Computed values

## monoclinic HfO2 in P21/c, Nb on Hf's site next to a vacancy of O, charge 0, spin 1/2, on the O site with 4 Hf at a mean 2.20 Å, about C1 symmetry, nucleus: Nb with 6 O at 2.04 to 2.24 Å, part of the defect and with the most spin
DD-PBE0 on HSE06 geometries results
remark: transition-metal guests' couplings missed their lab check; much of the isotropic part may be the PAW potential's error; the PAW potential put a test molecule's isotropic part far off; the orbital term is left out, and may be large
isotropic part of the ⁹³Nb hyperfine tensor: -169 MHz